First-principles data

Zr2N2O in I4/mmm was studied in SevenNet-l3i5 (machine-learned potential), where its volume equals 18.3 Å³/atom.